Computed values

The reaction Al* + 3 F* + 3 SiBr4(g) → AlBr3(g) + 3 SiFBr3(g) at the added Al atom (originally bonded to 5 F) on α-AlF3(01-12) carrying one AlF3 adspecies (surface area of 1.92 nm² per cell) was studied in r2SCAN+rVV10 (remark: this method missed its lab check on which materials etch), where its overall reaction energy per atom removed equals 2.53 eV. the reaction cyclo[CH2CH2CH2CHCH2CH2CHCH]* → cod* + H* on Si-terminated IrSi(011) (axes b < a < c) (cod: 1,5-cyclooctadiene) was studied in harmonic transition-state theory on RPBE//rev-vdW-DF2, where its log10 of the forward rate constant in s⁻¹ (200 °C) equals 1.8, its log10 of the forward rate constant in s⁻¹ (300 °C) equals 3.8, its log10 of the forward rate constant in s⁻¹ (400 °C) equals 5.2 and its log10 of the backward rate constant in s⁻¹ (300 °C, per site at unit coverages) equals 8.9. the surface reaction Ru(CH3CH(CH2)CH3)F4(ads) → Ru(CH3C(CH2)CH3)F4(ads) + H(ads) on Al-terminated RuAl(100) was studied in harmonic transition-state theory on RPBE//rev-vdW-DF2, where its log10 of the forward rate constant in s⁻¹ (200 °C) equals -11.0, its log10 of the forward rate constant in s⁻¹ (300 °C) equals -6.8, its log10 of the forward rate constant in s⁻¹ (400 °C) equals -3.8 and its log10 of the backward rate constant in s⁻¹ (300 °C, per site at unit coverages) equals -8.0. Within HSE06 ΔSCF on r2SCAN+rVV10 geometries, a Hf atom (in C6H20HfN3O3Zr; bonded to 3 O, and to 2 O of the surface) of the adsorbed product of the step Hf-O-H* + Zr(NMe2)4 → Hf-O-Zr(NMe2)3* + HNMe2 (earlier: HfCl4 binds at O-H and loses Cl as HCl, then H2O replaces the grafted group's Cl with OH, releasing HCl (three times)) on α-cristobalite SiO2(101) with 4.9 single silanols per nm² (coverage 0.61 per nm²) (remark: not checked against measurements; the product may have lower forms; less sure, as electrons probably drifted into a level that the hole pulls down; less sure for a transition metal in a compound) is found to have a core-level Hf 4f7/2 binding-energy shift (relative to Hf bonded to 4 Cl in gaseous HfCl4) of -1.81 eV. Within r2SCAN, an O atom (bonded to 3 In and 1 Ga; 2.61 Å from the defect) at an O vacancy holding two H (charge 0; as two H on metals; the missing O was bonded to 2 In, 1 Ga and 1 Zn; nearest metals Ga at 2.0 Å, In at 2.4 Å, Zn at 2.4 Å, In at 2.5 Å and In at 3.2 Å) in amorphous multicomponent oxide with In, Ga and Zn cations in a mole ratio of 4:1:1 (remark: not checked against measurements; a learned potential made the glass; with the core hole its sign may differ) is found to have an initial-state O 1s binding-energy shift (relative to its element's mean in the defect-free film) of -0.03 eV and an initial-state O 1s binding-energy shift (relative to the same atom without the defect) of 0.06 eV. Within ωB97X-D3(BJ), the vapor-phase conversion of MoCl5 and SiCl3 into MoCl4 and SiCl4 by an abstraction mechanism is found to have a Mo-Cl distance (reacting bond in the first reactant) of 2.28 Å, a Mo-Cl Mayer bond order (reacting bond in the first reactant) of 1.13 and a Hirshfeld charge on the Mo in the first reactant of 0.65 e. the aqueous cleavage of the Hf-O bond of Hf(OH)3-OSi(OH)3 (a cluster model of a silicate of Hf) by water (3 further explicit waters, in pure water, hydrolysis) was studied in PBE0-D3(BJ)/SMD//B3LYP-D4 (remark: this method missed its lab check; the change with temperature is unreliable; the metal has fewer neighbors than in many solids, so may react far more easily than its film; the metal may hold too few waters; ωB97M-V's barriers on metals are below measured ones; forms with a further bridge, which can be much lower, were left out), where its log10 of the Eyring rate per bond in s⁻¹ (80 °C, in pure water) equals 6.2 and its log10 of the Eyring rate per bond in s⁻¹ (160 °C, in pure water) equals 7.3. Within LC-ωPBE-D3(BJ)/SMD//B3LYP-D4, neutral Si–Ge bond hydrolysis in SiHF2–GeH3 (SiGe cluster model) in water (extra explicit H2O: 3, medium: pure water, mechanism: associative) (remark: this method missed its lab check; ωB97M-V's barriers for Ge and SiGe are far above those from measured etch rates) is found to have a Gibbs energy barrier at 25 °C (largest rise from the reactants or any minimum reached first) of 82.1 kJ/mol and a log10 of the Eyring rate per bond in s⁻¹ (25 °C, in pure water) of -1.6. An O atom (bonded to O and Al of the surface; accepting an H bond from O) of adsorbed atomic O on amorphous Al2O3 bearing 7.2 OH groups per square nanometer (0.90 nm⁻² coverage) was studied in HSE06 ΔSCF on r2SCAN+rVV10 geometries (remark: not checked against measurements; one small patch, and a learned potential made the glass; the surface is metastable, as it has a lower form; at best metastable, as a reacted form is lower; a bond of the surface opens; less sure, as electrons probably drifted into a level that the hole pulls down), where its core-level O 1s binding-energy shift (relative to O bonded to 2 H in gaseous H2O) equals -2.21 eV. Within LDA, antimony-doped tetragonal ZrO2 (space group P42/nmc) with Sb on 12.5% of its cation sites and compensating vacancies on 3.12% of its O sites (0 GPa, Zr28Sb4O62 quasirandom supercell, single configuration) (remark: the same calculation in r2SCAN+rVV10 missed its lab check; the tetragonal cell is distorted, and is tetragonal only on average) is found to have a mean static permittivity (at fixed strain) of 37.8, a lowest principal static permittivity (at fixed strain) of 26.4, a middle principal static permittivity (at fixed strain) of 41.6 and a highest principal static permittivity (at fixed strain) of 45.4. the gas-phase dissociative ionization e⁻ + GeF4(OMe2) → GeF3(OMe2)⁺ + F + 2 e⁻ was studied in ωB97M-V//ωB97X-D3(BJ) (remark: not checked against measurements), where its thermochemical threshold energy at 0 K equals 12.22 eV. Within rev-vdW-DF2, Mo(CH3C(CH2)(CH3)N)((CH3)3CN)(N(CH3)2)2 adsorbed on Si-terminated Mo3Si(110) is found to have a net Bader charge on the adsorbate of -2.22 e, a work function change on adsorption (one adsorbate per 2.03 nm²) of -0.82 eV and a highest harmonic wavenumber of the adsorbate of 3109 cm-1. Within r2SCAN, F at the Σ5 (310)[001] symmetric tilt grain boundary in fcc Rh (1.09 solute atoms per nm²) (remark: this method missed its lab check) is found to have a segregation energy from its most stable site in bulk Rh (negative if bound) (most stable site) of -1.51 eV. Within ωB97M-V/C-PCM//B3LYP-D4 with no outer waters and a literature proton hydration energy, the ionization equilibrium HNCS ⇌ H⁺ + NCS⁻ (aqueous) (ligand, in any protonation state: thiocyanate) (remark: the same calculation in ωB97M-V/SMD missed its lab check) is found to have a pKa at 25 °C of -2.6. the gas-phase dissociative ionization e⁻ + n-C4H10 → nBu⁺ (rearranged) + H + 2 e⁻ (parent molecule: butane) was studied in ωB97M-V//ωB97X-D3(BJ), where its thermochemical threshold energy at 0 K equals 11.23 eV. An O atom (bonded to 3 In and 1 Ga; 3.42 Å from the defect) at an O vacancy holding one H (charge +1; as H on metal; the missing O was bonded to 2 In and 2 Zn; nearest metals Zn at 2.0 Å, In at 2.2 Å, In at 2.2 Å, Zn at 2.5 Å and Zn at 3.5 Å) in amorphous multicomponent oxide with In, Ga and Zn cations in a mole ratio of 2:1:1 was studied in LAK on r2SCAN geometries (remark: such values missed their lab check; a learned potential made the glass), where its quadrupole coupling C_Q of ¹⁷O equals -3.27 MHz. An O atom (bonded to 4 In; 3.12 Å from the defect) at an O vacancy holding two H (charge 0; as two H on metals; the missing O was bonded to 3 In; nearest metals In at 2.0 Å, In at 2.2 Å, In at 2.5 Å, Zn at 2.6 Å and In at 3.6 Å) in amorphous In-Ga-Zn oxide (In:Ga:Zn = 3:1:1) was studied in HSE06 on r2SCAN geometries (remark: such values missed their lab check; a learned potential made the glass), where its quadrupole coupling C_Q of ¹⁷O equals 4.08 MHz. The etch step (*Si)2(*SiCl)Si• + CHF3(g) → (*Si)2(*SiCl)SiF + CHF2(g) (the dangling bond taking F from CHF3) on (100) silicon with a 2×1 dimer reconstruction and every dimer atom singly Cl-terminated (simulation cell of 1.18 nm²) was studied in RPBE//r2SCAN+rVV10 (remark: r2SCAN+rVV10 missed its lab check on barriers; semilocal DFT tends to lower or remove radicals' barriers), where its activation barrier (from the adsorbed state) equals 0.92 eV, its transition-state energy (relative to the separated reactants) equals 1.03 eV, its reverse barrier (from the adsorbed products) equals 1.16 eV and its overall barrier (largest rise from any state to a later one, desorption included) equals 1.03 eV. A Sb atom occupying a Si lattice site in beta-Si3N4 (defects of charge +1 at 1×10²⁰ cm⁻³, no scattering by free electrons or holes, mean over crystal directions) was studied in PBEsol (partly with r2SCAN force constants) + T-matrix and Boltzmann transport (remark: the same calculation in r2SCAN missed its lab check on dopants that give free carriers; the defect's scattering is probably a little low; may not be converged in the phonon mesh; this method makes the pure crystal's conductivity far too high), where its lattice thermal conductivity at 200 K equals 78.3 W/(m K), its lattice thermal conductivity at 400 K equals 48.9 W/(m K) and its lattice thermal conductivity at 600 K equals 36.1 W/(m K). gaseous CoCl(OH) (name: chloro(hydroxo)cobalt) was studied in binary-encounter-Bethe (BEB) theory on Hartree-Fock orbitals with an ωB97M-V threshold (remark: not checked against measurements; Hartree-Fock's electronic state may differ from DFT's), where its peak total electron-impact ionization cross section equals 8.00 Å² and its electron energy at the peak of the ionization cross section equals 84 eV. Within harmonic transition-state theory on rev-vdW-DF2, the CH3CH2CHCH* → CH3CHCHCH* + H* step on the Si-terminated PtSi(011) slab (axes b < a < c) (remark: this method missed its lab check on barriers) is found to have a log10 of the forward rate constant in s⁻¹ (200 °C) of 6.1, a log10 of the forward rate constant in s⁻¹ (300 °C) of 7.2, a log10 of the forward rate constant in s⁻¹ (400 °C) of 7.9 and a log10 of the backward rate constant in s⁻¹ (300 °C, per site at unit coverages) of 1.5. An O atom (bonded to 2 In and 2 Ga; 2.67 Å from the defect) at an O vacancy holding two H (charge +2; as one H on metal and a hydroxyl; the missing O was bonded to 2 In and 2 Ga; nearest metals Ga at 1.8 Å, In at 2.0 Å, Ga at 2.4 Å, In at 2.6 Å and In at 3.7 Å) in amorphous InGaZnO4 cooled from the melt at 270 K/ps was studied in r2SCAN (remark: such values missed their lab check; a learned potential made the glass), where its quadrupole coupling C_Q of ¹⁷O equals 4.41 MHz and its field-gradient asymmetry η equals 0.42. Within RPBE//rev-vdW-DF2, CHCC on Si-terminated tetragonal MoSi2(112) (remark: the same calculation in rev-vdW-DF2 missed its lab check) is found to have a formation energy (against CH4(g) and H2(g)) of 4.82 eV. free-standing puckered SnSe ML with C at one Se site was studied in HSE06 (remark: one charge is never the lowest in HSE06 (negative U); such values missed their lab check), where its transition level above valence band (0/-1) equals 0.94 eV, its transition level below conduction band (0/-1) equals 0.67 eV and its transition level relative to the vacuum level (0/-1) equals -3.84 eV.